| Formula | Symmetry | System | Theory | Computed lowest direct band-gap energy E_dir [eV] |
|---|---|---|---|---|
| AuBiTe (001) surface | P2₁3 | d_slab = 10.3 Å | HSE | 0.399 |
| CsLiPbSe₂ (110) surface | C2/m | d_slab = 8.6 Å | HSE03+SOC | 2.247 |